r2SCAN+rVV10 predicts that SiH2(NEt2)2 adsorbed on chlorinated rutile TiO2(110), with 2.6 terminal Cl and 2.6 bridging Cl per nm² (intact molecule, surface coverage 0.44 nm^-2) (remark: the gap nearly closes, so it's sensitive to the cell and method; at best metastable, as a reacted form is lower in r2SCAN+rVV10) has a shortest bond length between an H atom of the adsorbate and an Ti atom of the surface of 2.23 angstrom, a maximum change in Si–H bond length upon adsorption of 0.031 angstrom and a maximum change in C–N bond length upon adsorption of 0.010 angstrom.